1. third saddle point along the NH3-promoted aqueous hydrolysis of the Ge-Si bond of Ge(OH)3-SiH3 (cluster model for SiGe), 3 further explicit waters, etchant at 1 mol/L, associative path; at this point: H transfer: B3LYP-D4/C-PCM d(Ge–Si) for the bond to the leaving group 4.193 Å, imaginary frequency magnitude 968 1/cm
2. third transition state in the aqueous oxidation of the Ge-Si bond of Ge(OH)2F-SiH3 (a cluster model of SiGe) by peracetic acid, 3 further explicit waters, etchant at 1 mol/L, multistep oxidation; at this point: Ge-O forms, Ge-Si breaks, O-O breaks and H transfer: B3LYP-D4/C-PCM d(Ge–Si) for the bond to the leaving group 2.555 Å, imaginary frequency magnitude 158 1/cm, Ge-O distance (forming bond) 2.663 Å, ∠(incoming group···central atom–leaving group) 42 deg